First-principles data

LaSiBO5 [P31], Be on B's site; r2SCAN with HSE06 band edges; number of unpaired spins in charge state +1: 0.00; number of unpaired spins in charge state 0: 1; number of unpaired spins in charge state -1: 0.00